Compound, Theory, Remark, Index of refraction at 633 nm
a-In0.57Si0.28Sn0.15O1.72, r2SCAN with HSE06's shift, a learned potential made the glass, 1.912
a-Zn0.49Zr0.28Ga0.16Sn0.07O1.43, r2SCAN with HSE06's shift, a learned potential made the glass, 2.062
"amorphous silicon-carbon-nitrogen-hydrogen (38 at.% Si, 11 at.% C, 27 at.% N and 24 at.% H, mass density 2.202 g cm⁻³)", r2SCAN with HSE06's shift, a learned potential made the glass; this method failed a lab check: refractive index, 2.030
amorphous In58Sn36Si6 oxide, r2SCAN with HSE06's shift, a learned potential made the glass, 2.079
a-Sn0.71Hf0.29Ox, r2SCAN with HSE06's shift, a learned potential made the glass, 2.061
a-In0.4Sn0.26Mg0.24Ga0.1O1.51, r2SCAN with HSE06's shift, a learned potential made the glass, 2.014
a-Zn0.63In0.22Al0.15O1.19, r2SCAN with HSE06's shift, a learned potential made the glass, 2.000
a-ZnInGaOx (Zn:In:Ga = 62:24:14), r2SCAN with HSE06's shift, a learned potential made the glass, 2.099